Computed values

Ba3MgO [Pm-3m], ε_biax = -2% in the (001) plane; SCAN; cell volume per atom: 34 Å3/atom
LaAlCN2O2 [P3m1]; vdW-DF3-opt1; cell volume per atom: 13 Å3/atom